Simulation summary

Task: estimate the PBEsol result for Si$_{\mathrm{Ga}}$ (site 2 of 2) in rhombohedral In$_{2}$GaN$_{3}$ (space group R3, No. 146) (1/8 substitution).
Answer: calculated HOMO-LUMO gap 0.000 eV